MoNiO<sub>4</sub> (Cmcm, orthorhombic) by r²SCAN+U → net moment 0.00 μB/atom